DFT results

compound; system; theory; shortest N-Ta bond length between adsorbate and surface [Å]; largest adsorption-induced change in Si-N bond length [Å]; largest adsorption-induced change in C-N bond length [Å]
DMATMS on bare TaC(100); coverage 0.78 × 10¹⁴ cm⁻², molecular state; r²SCAN+rVV10; 2.57; 0.076; 0.035